Calculated properties

crystal & space group & system & functional & remark & result \\
\hline
Cl-terminated rutile TiO₂(110) with terminal and bridging chlorine coverages of 2.6 and 2.6 nm⁻², respectively & - & etch step *TiCl + HCl(g) → *TiCl-Cl + H (on 1 O) (HCl splitting its H-Cl bond), 1.15 nm^2 surface supercell & HSE06-D3(BJ)//r2SCAN+rVV10 & not checked against measurements; a higher saddle may lie on the way; includes the strain of a crowded layer; sensitive to the slab's thickness; the saddle covers only a later part of the step & barrier height measured from the adsorbed state 0.13 eV; transition state energy with respect to the separated reactants -0.56 eV; largest cumulative energy rise between any state and a later one on the reaction pathway 0.13 eV \\
aqueous-phase Ge–H scission of Ge(OH)₃-H by the OH⁻ ion & - & with 3 extra explicit water molecules and 1 M etchant, via an associative route & r2SCAN-D4/SMD//B3LYP-D4 & this method missed its lab check; the change with temperature is unreliable; ωB97M-V's barriers for Ge and SiGe are far above those from measured etch rates & log₁₀(k_TST/s⁻¹) per bond (80 °C, [etchant] = 1 M) -0.1 \\
cubic indium(III) oxide & - & Ge(In)–C(O) complex, C1 geometry, q = +3 & DFT-r2SCAN & - & ⟨d(C–O)⟩ over 2 O neighbors of the defect C 1.286 angstrom; total spin magnetic moment 0 Bohr magnetons \\
an isolated pair of neutral Fe and Nb atoms & - & lowest electronic state found & scalar-relativistic r2SCAN & - & energy spacing of the two most stable electronic configurations identified at an interatomic distance of 0.9 Å 0.37 eV; energy spacing of the two most stable electronic configurations identified at an interatomic distance of 1 Å 0.37 eV; energy spacing of the two most stable electronic configurations identified at an interatomic distance of 1.1 Å 0.30 eV; energy spacing of the two most stable electronic configurations identified at an interatomic distance of 1.2 Å 0.10 eV; energy spacing of the two most stable electronic configurations identified at an interatomic distance of 1.3 Å 0.06 eV; energy spacing of the two most stable electronic configurations identified at an interatomic distance of 1.4 Å 0.01 eV \\
a-SiO₂ with a surface OH coverage of 4.1 per nm² & - & trimethylaluminium adsorbed on a full inhibitor layer of acetic acid (bound by AcOH + OH* → C2H3O2* + H2O; 3.4 per nm²), less one molecule per cell,, lateral cell area 1.45 nm², under 10 Pa of gas & transition-state theory on rev-vdW-DF2//r2SCAN+rVV10 & not checked against measurements; one patch of a glass that a learned potential made; the slab has a lower form; with estimated vibrations & log10 of the fractional coverage of physisorbed or chemisorbed intact molecules in equilibrium with the gas at 250 °C, not counting reactions -5.1 \\
the reaction NO* → N* + O* on Si-terminated NiSi2(111) & - & - & rev-vdW-DF2 & - & N-O bond length in the transition state (breaking bond) 1.80 angstrom; modulus of the imaginary harmonic frequency of the transition structure on a rigid slab 569 1/cm; Q_ads^TS (Bader, net) -2.30 e; ZPE correction to the forward barrier -0.06 eV \\
tetragonal trinickel phosphide & - & r2SCAN-optimized geometry & DFT-HSE06 & - & mean Fermi velocity vF 3.60 ×10⁵ m/s \\
Al3Ta & I4/mmm & (213) surface, outer planes as cut: Ta/Al/Al/Al at depths of 0.0/0.4/0.7/1.1 Å, axes: 3.8 × 3.8 × 8.6 Å & RPBE//rev-vdW-DF2 & not checked against measurements & surface energy σ (at mid-range chemical potentials) 2.31 J m⁻² \\
first-order saddle point on the gas-phase potential energy surface for Si(CH₃)₃(OCH₃) + cyclo[OSiH₂OSiH₂] → Si(CH₃)₃(OSiH₂OSiH₂OCH₃) & - & singlet path; second reactant: a molecular model of a siloxane ring of two Si; surface modeled: silica & ωB97X-D3(BJ) & - & Si-O distance (shorter breaking bond) 1.93 Å; Si-O Mayer bond order (shorter breaking bond) 0.52; Si-O distance (longer breaking bond) 1.97 Å; Si-O Mayer bond order (longer breaking bond) 0.54; Si-O distance (shorter forming bond) 1.77 Å; Si-O Mayer bond order (shorter forming bond) 0.75 \\
amorphous InGaZnO₄ (a-InGaZnO₄) & - & O atom (bonded to 1 In, 1 Ga and 1 Zn; 3.51 Å from the defect) at an O vacancy (charge +2; the missing O was bonded to 2 In and 1 Ga; nearest metals In at 2.3 Å, In at 2.5 Å, Ga at 3.0 Å, In at 3.2 Å and Ga at 3.4 Å) & DFT-r2SCAN & not checked against measurements; a learned potential made the glass; without the cell's charged background, about 0.2 eV higher per unit of positive charge; with the core hole its sign may differ & O 1s binding energy shift in the initial-state approximation, relative to the O mean in the pristine film -0.14 eV; initial-state O 1s core-level binding energy shift relative to the same atom in the defect-free structure 0.10 eV \\
Si(100)(2×1)-Cl, one Cl atop each dimer atom & - & etch step (*Si)2(*SiCl)Si• + HBr(g) → (*Si)2(*SiCl)SiBr + H(g) (the dangling bond taking Br from HBr), 1.18 nm^2 surface supercell & HSE06-D3(BJ)//r2SCAN+rVV10 with a CCSD(T) cluster correction & this method missed its lab check on barriers; semilocal DFT tends to lower or remove radicals' barriers & barrier height measured from the adsorbed state 0.78 eV; transition state energy with respect to the separated reactants 0.53 eV; Ea,rev (from the adsorbed products) 0.28 eV; highest overall barrier between any state and a later state, with the desorption step counted 0.78 eV \\
gas-phase reaction GaCl3(NMe3) → GaCl3 + NMe3 & - & - & a collision-limit estimate on ωB97M(2)//PBE0-D3(BJ) & not checked against measurements & log10 k∞ (s⁻¹), upper bound, 200 °C 0.5; log10 k∞ (s⁻¹), upper bound, 300 °C 3.7; log10 k∞ (s⁻¹), upper bound, 400 °C 5.9 \\
the second transition state in the aqueous cleavage of the In-Sb bond of In(OH)2(H2O)-SbH2 (a cluster model of InSb) by HBr & - & 3 further explicit waters, etchant at 1 mol/L, its parts already together, direct path with no adduct; at this point: In-Br forms and In-Sb breaks & ωB97M-V/SMD//B3LYP-D4 & - & WBI of the In–Sb bond to the leaving group 0.59; IAO net charge q(In) of the central atom 1.36 e; intrinsic atomic orbital (IAO) charge of the departing antimony 0.58 e; Wiberg bond index of the forming In–Br bond 0.18 \\
LaRhIn & P6̄2m, hexagonal & r2SCAN-optimized geometry & LAK + Boltzmann transport with a constant mean free path & not checked against measurements & transverse orbital magnetoresistance Δρ/ρ at Bλ = 100 T nm (averaged over three axes) 3.1 %; transverse orbital magnetoresistance Δρ/ρ at Bλ = 1000 T nm (averaged over three axes) 67 %; longitudinal orbital MR (three-axis average, field × mean free path = 100 T nm) 1.8 %; longitudinal orbital MR (three-axis average, field × mean free path = 1000 T nm) 31 % \\
amorphous In-Ga-Zn oxide (In:Ga:Zn = 1:4:1) & - & O atom (bonded to 3 Ga; to 4 Ga without the defect; 2.64 Å from the defect) at an O vacancy holding two H (charge +2; as one H on metal and a hydroxyl; the missing O was bonded to 3 Ga; nearest metals Ga at 1.8 Å, Ga at 2.4 Å, Ga at 2.8 Å, Ga at 2.9 Å and Ga at 3.1 Å) & DFT-r2SCAN & such values missed their lab check; a learned potential made the glass & nuclear quadrupole coupling constant C_Q of ¹⁷O -2.56 MHz; ηQ 0.82 \\
clean α-Al₂O₃(0001) & - & Si atom (bonded to 3 C and Cl) of intact adsorbed SiMe3Cl, adsorbate coverage of 0.73 per nm² & PBEsol ΔSCF on r2SCAN+rVV10 geometries & not checked against measurements; at best metastable, as a reacted form is lower & ΔBE(Si 2p3/2) vs. Si bonded to 3 C and 1 Cl in Me3SiCl(g) 0.08 eV \\